Simulation summary

Compound  Case  Functional  Remark  Core-level Hf 4f7/2 binding-energy shift (relative to the substrate's own line) [eV]
OH-terminated amorphous HfO₂ (6.7 OH nm⁻²)  surface Hf atom (bonded to 6 O, and to Cl of the adsorbate; 1.4 Å below the adsorbate-free surface's top heavy atom) beside intact adsorbed SiMe2Cl2, at a coverage of 0.84/nm²  HSE06 ΔSCF on r²SCAN+rVV10 geometries  its lab check passed, but had no case like this; one small patch, and a learned potential made the glass; at best metastable, as a reacted form is lower; a bond of the surface opens; less sure for a transition metal in a compound  0.76